First-principles data

formula & space group & system & method & remark & result \\
\hline
Ti6Co5Ir & Immm & - & r²SCAN with spin–orbit coupling & - & magneto-crystalline anisotropy energy E_MCA 0.032 meV per magnetic atom; magnetic anisotropy field H_K 1.0 T \\
hexagonal-diamond Ge & P63/mmc & electrons & HSE06 with spin–orbit coupling & - & maximum PF/τ at 300 K with a Seebeck coefficient of at least 100 μV/K in magnitude 2.8 ×10¹⁰ W/(m K² s) \\
FeNiAs4 & P2/m & - & r²SCAN with spin–orbit coupling & - & Fe orbital moment for magnetization along [0.18 0 1] 0.024 μ_B; orbital magnetic moment of iron with spins along the b axis 0.017 μ_B \\
BaPdAuGaSn & P4/nmm & 197Au Mössbauer spectrum & r2SCAN & - & Mössbauer quadrupole splitting of gold -1.32 mm/s; principal component of the electric field gradient at the gold site -12.4 ×10²¹ V/m²; gold electric field gradient (EFG) asymmetry parameter 0.00 \\
CsHgSiTe3 & C2/m & - & r²SCAN+rVV10 & - & principal component of the electric field gradient at the mercury site -45.7 ×10²¹ V/m²; mercury electric field gradient (EFG) asymmetry parameter 0.23 \\
Ba6RhP2 & C2/m & - & r²SCAN+rVV10 & - & NN Ba–Rh separation 3.03 angstrom; NN Ba–P separation 3.14 angstrom \\
Sc3Zr3FeBi2 & P-62m & - & r2SCAN & - & Curie temperature 412 K; magnon bandwidth 256 meV \\
K4Sm3BiS8 & R-3m & - & HSE06 & 4f levels left out & calculated E_g (with SOC) 3.04 eV \\
K3AuI & P2_1/m & 197Au Mössbauer spectrum & r²SCAN+rVV10 & - & Mössbauer quadrupole splitting of gold 1.70 mm/s; principal component of the electric field gradient at the gold site 15.4 ×10²¹ V/m²; gold electric field gradient (EFG) asymmetry parameter 0.49 \\
SrHfTaIr2 & I-4m2 & - & r2SCAN & - & principal component of the electric field gradient at the hafnium site 29.9 ×10²¹ V/m² \\
I-42d ZnSnSb2(100) on F-43m AgI(100), fit 2 & - & - & r²SCAN+rVV10 & - & interface dipole Δ -0.34 eV \\
Li2MnBr4 & Cmmm & - & r²SCAN with spin–orbit coupling & - & orbital moment per Mn atom (M ∥ c) 0.012 μ_B; orbital magnetic moment of manganese with spins along the a axis 0.013 μ_B \\